Simulation summary

* Cs3KSn (I-43m): r2SCAN V/N 84.1 Å^3/atom
* Re3Ru2OsB9 (P3m1, no. 156): r2SCAN V/N 9.5 Å^3/atom
* Hf5MoAl2 (R-3m, no. 166): r2SCAN V/N 19.5 Å^3/atom
* Ni2GaO4 (Fd-3m): r2SCAN V/N 9.8 Å^3/atom